DFT results

optB88-vdW predicts that MgHfIrZn (F4̄3m) has a ΔHf of -0.55 eV atom⁻¹.